First-principles data

| compound | functional | distance to the nearest Pd atom (at its lowest site) [Å] | height above the clean surface's outermost atom (at its lowest site) [Å] | Bader charge (at its lowest site) [e] | magnitude of its Hirshfeld spin moment (at its lowest site) [μB] | energy in the hcp hollow less that in the fcc hollow [eV] |
|---|---|---|---|---|---|---|
| isolated Fe adatom on Pd(111) | GGA-PBEsol | 2.34 | 1.66 | 0.61 | 3.59 | -0.048 |